Relaxed structures from a DFT study of the gas-phase oxidative addition CuCp + SiH2Cl2 → CuH(SiHCl2)Cp

They can include metastable forms and fragments. Learned potentials proposed many of the starting structures.

A free molecule (5 C, 2 Cl, 1 Cu, 7 H and 1 Si atoms, triplet), relaxed in ωB97X-D3(BJ):
16
pbc="F F F"
Cu -0.112 0.472 0.878
C 0.221 -0.808 -0.887
H 1.278 -0.954 -1.107
C -0.608 0.237 -1.384
H -0.279 1.056 -2.025
C -1.978 0.009 -0.912
H -2.827 0.66 -1.119
C -1.975 -1.123 -0.142
H -2.822 -1.556 0.388
C -0.599 -1.645 -0.104
H -0.276 -2.545 0.423
Cl 2.565 2.204 -0.555
Si 2.105 1.108 1.158
H 2.554 1.955 2.288
Cl 3.408 -0.52 1.164
H -0.658 1.449 1.936

The reactants' complex (5 C, 2 Cl, 1 Cu, 7 H and 1 Si atoms, singlet), relaxed in ωB97X-D3(BJ):
16
pbc="F F F"
Cu -0.282 0.546 0.697
C 1.585 -0.585 0.378
H 1.836 -1.526 0.869
C 1.912 0.719 0.849
H 2.463 0.952 1.76
C 1.438 1.669 -0.11
H 1.566 2.75 -0.056
C 0.82 0.95 -1.174
H 0.385 1.385 -2.074
C 0.902 -0.444 -0.869
H 0.567 -1.26 -1.512
Cl -4.412 -1.814 0.299
Si -2.508 -1.096 0.122
H -2.366 -0.482 -1.204
H -1.572 -2.173 0.463
Cl -2.335 0.407 1.564
